Relaxed structures from a DFT study of the reaction O-H* + O-SiH3* → (O)2SiH2* + H2 (later ligand exchange; following O-H* + SiH3(NiPr2) → O-SiH3* + HNiPr2; the grafted Si is bonded to two O of the surface) on hydroxylated monoclinic HfO2(-111), with 2.3 terminal OH and 2.3 bridging OH per nm²

They can include metastable forms, forms that only their symmetry keeps from distorting, and reference structures, such as a clean host or a free molecule. Many lattices were held, and may come from another functional. Learned potentials proposed many of the starting structures, and made any amorphous part.

A slab (12 H, 36 Hf, 78 O and 1 Si atoms), relaxed in r2SCAN+rVV10 with the first 45 atoms held:
127
Lattice="11.8704 0 0 -4.9449 11.0328 0 0 0 25" pbc="T T F"
H 5.751 0.775 6.004
H 0.148 4.439 6
H 6.411 8.122 6.001
O 6.536 0.742 6.556
O 0.933 4.409 6.553
O 7.196 8.091 6.554
H 7.313 2.317 6.789
H 1.708 5.995 6.787
H -3.897 9.674 6.787
O 7.827 3.063 7.194
O 2.221 6.74 7.193
O -3.384 10.418 7.194
O 10.59 0.437 7.717
O 4.985 4.115 7.717
O -0.62 7.793 7.717
O 4.18 0.523 7.891
O -1.425 4.201 7.891
O 4.84 7.878 7.891
O 1.743 1.992 8.309
Hf 9.5 2.307 8.263
O 8.008 5.67 8.308
Hf 3.895 5.984 8.263
O 2.403 9.348 8.307
Hf -1.71 9.662 8.263
Hf 6.26 0.164 8.485
O 8.253 0.694 8.528
Hf 3.756 2.563 8.468
Hf 0.655 3.841 8.484
O 2.648 4.372 8.528
Hf -1.849 6.241 8.467
Hf 6.92 7.519 8.484
O -2.957 8.05 8.527
Hf 4.416 9.918 8.467
Hf 0.508 0.409 8.787
Hf 6.774 4.087 8.787
Hf 1.168 7.764 8.787
O 5.817 2.116 9.188
O 0.213 5.793 9.187
O 6.478 9.47 9.187
O -0.556 2.245 9.378
O 5.71 5.923 9.378
O 0.104 9.6 9.378
O 8.502 3.201 9.728
O 2.897 6.879 9.728
O -2.708 10.556 9.728
O 3.699 2.77 10.436
O -1.906 6.444 10.435
O 4.36 10.118 10.435
O 6.611 0.15 10.781
O 1.005 3.828 10.784
O 7.272 7.508 10.788
O 0.208 0.297 10.939
O 6.471 3.977 10.937
O 0.865 7.653 10.937
Hf 5.489 1.981 11.294
Hf -0.115 5.656 11.295
Hf 6.152 9.334 11.296
Hf -0.268 2.278 11.543
Hf 0.391 9.635 11.54
O 4.221 0.415 11.608
O -1.38 4.089 11.62
Hf 5.995 5.957 11.551
O 4.885 7.768 11.62
O 9.624 1.683 11.671
Hf 8.51 3.492 11.748
O 4.019 5.362 11.679
Hf 2.905 7.171 11.75
O -1.588 9.041 11.678
Hf -2.7 10.853 11.753
Hf 8.358 0.119 11.981
Hf 2.753 3.795 11.986
Hf -2.849 7.474 11.987
O 8.032 5.472 12.348
O 2.429 9.148 12.35
O 1.766 1.8 12.353
O 7.236 1.951 12.498
O 1.632 5.628 12.502
O -3.973 9.304 12.517
O 4.547 3.011 12.843
O -1.059 6.685 12.843
O 5.212 10.37 12.84
O -0.283 2.52 13.577
O 5.981 6.208 13.588
O 0.39 9.914 13.563
O 8.799 3.524 13.914
O 3.198 7.2 13.921
O -2.422 10.894 13.92
O 2.425 3.657 14.085
O -3.188 7.325 14.081
O 3.083 11.019 14.072
Hf 1.463 1.681 14.513
Hf 7.741 5.35 14.492
Hf 2.116 9.045 14.502
O 5.589 1.398 14.732
O -0.015 5.065 14.728
O 6.239 8.737 14.732
Hf 7.584 1.927 14.796
Hf 4.491 3.21 14.809
Hf 1.974 5.603 14.8
Hf -1.119 6.89 14.809
Hf -3.617 9.277 14.799
Hf 5.146 10.568 14.803
O 0.241 0.079 15.021
Hf -1.263 3.466 15.035
O 6.505 3.768 14.997
Hf 4.973 7.146 15.042
O 0.899 7.447 14.988
Hf -0.607 10.827 15.03
O -1.534 8.924 15.326
O 9.657 1.568 15.398
O 4.049 5.251 15.419
O 3.904 9.033 15.547
O 3.261 1.665 15.57
O -2.344 5.33 15.571
O 0.412 2.714 16.095
O 6.736 6.369 16.081
O 1.069 10.073 16.086
H 0.926 3.469 16.497
H 1.585 10.823 16.493
O 7.297 1.331 16.721
O 1.679 5.008 16.724
O -3.827 8.662 16.724
Si 7.059 7.508 17.238
H 8.082 1.289 17.275
H 2.46 4.974 17.284
H 5.65 8.025 17.449
H 7.533 6.865 18.478

A slab (12 H, 36 Hf, 78 O and 1 Si atoms), relaxed in r2SCAN+rVV10 with the first 45 atoms held:
127
Lattice="11.8704 0 0 -4.9449 11.0328 0 0 0 25" pbc="T T F"
H 5.751 0.775 6.004
H 0.148 4.439 6
H 6.411 8.122 6.001
O 6.536 0.742 6.556
O 0.933 4.409 6.553
O 7.196 8.091 6.554
H 7.313 2.317 6.789
H 1.708 5.995 6.787
H -3.897 9.674 6.787
O 7.827 3.063 7.194
O 2.221 6.74 7.193
O -3.384 10.418 7.194
O 10.59 0.437 7.717
O 4.985 4.115 7.717
O -0.62 7.793 7.717
O 4.18 0.523 7.891
O -1.425 4.201 7.891
O 4.84 7.878 7.891
O 1.743 1.992 8.309
Hf 9.5 2.307 8.263
O 8.008 5.67 8.308
Hf 3.895 5.984 8.263
O 2.403 9.348 8.307
Hf -1.71 9.662 8.263
Hf 6.26 0.164 8.485
O 8.253 0.694 8.528
Hf 3.756 2.563 8.468
Hf 0.655 3.841 8.484
O 2.648 4.372 8.528
Hf -1.849 6.241 8.467
Hf 6.92 7.519 8.484
O -2.957 8.05 8.527
Hf 4.416 9.918 8.467
Hf 0.508 0.409 8.787
Hf 6.774 4.087 8.787
Hf 1.168 7.764 8.787
O 5.817 2.116 9.188
O 0.213 5.793 9.187
O 6.478 9.47 9.187
O -0.556 2.245 9.378
O 5.71 5.923 9.378
O 0.104 9.6 9.378
O 8.502 3.201 9.728
O 2.897 6.879 9.728
O -2.708 10.556 9.728
O 3.704 2.767 10.425
O -1.913 6.453 10.443
O 4.362 10.125 10.44
O 6.605 0.129 10.788
O 1.002 3.832 10.771
O 7.298 7.529 10.813
O 0.204 0.281 10.946
O 6.487 3.995 10.949
O 0.861 7.659 10.94
Hf 5.501 1.981 11.283
Hf -0.123 5.659 11.304
Hf 6.141 9.329 11.286
Hf -0.277 2.279 11.527
Hf 6.017 5.981 11.548
O 4.871 7.775 11.546
O 4.229 0.414 11.613
O -1.386 4.077 11.592
Hf 0.369 9.621 11.57
O 9.623 1.658 11.674
O 4.04 5.378 11.702
O -1.617 9.038 11.672
Hf -2.69 10.869 11.726
Hf 8.51 3.506 11.78
Hf 2.908 7.183 11.762
Hf 2.757 3.813 11.947
Hf 8.353 0.11 11.983
Hf -2.8 7.425 12.054
O 1.771 1.815 12.31
O 8.043 5.496 12.421
O 2.377 9.161 12.383
O 7.223 1.93 12.483
O 1.639 5.629 12.489
O -3.995 9.309 12.575
O 4.546 3.019 12.809
O -1.06 6.622 12.86
O 5.186 10.277 12.89
O -0.287 2.507 13.552
O 6.04 6.417 13.552
O 0.242 9.787 13.64
O 8.821 3.397 13.877
O 3.213 7.218 13.914
O -2.376 10.922 13.852
O 2.428 3.669 14.033
O 3.058 11.012 14.083
O -2.997 7.476 14.256
Hf 1.476 1.734 14.466
Hf 2.09 9.006 14.513
Hf 7.652 5.42 14.64
Hf -3.698 9.419 14.641
O 5.577 1.424 14.671
O 0.022 4.951 14.743
Hf 7.582 1.925 14.772
Hf 4.485 3.26 14.765
Hf 2.021 5.605 14.769
O 0.213 0.166 14.913
O 6.5 3.764 14.925
Hf 5.092 10.58 14.851
Hf -1.293 3.368 15.042
Hf -1.059 6.635 14.955
O 0.908 7.395 14.956
Hf -0.614 10.969 15.042
Hf 5.069 7.137 15.125
O 6.321 8.856 15.093
O 4.062 5.251 15.351
O 9.633 1.52 15.473
O 3.266 1.743 15.542
O 9.498 5.123 15.545
O 3.885 9.025 15.579
O 6.623 6.321 16.04
O 0.438 2.668 16.084
O -2.141 9.756 16.079
O 0.993 10.083 16.083
H 0.939 3.44 16.47
H 1.516 10.801 16.532
O 7.222 1.362 16.701
O 1.733 4.969 16.681
O -1.247 7.425 16.787
H 7.97 1.36 17.306
H 2.492 4.949 17.271
Si -1.875 8.755 17.403
H -3.213 8.534 18.008
H -0.983 9.471 18.34
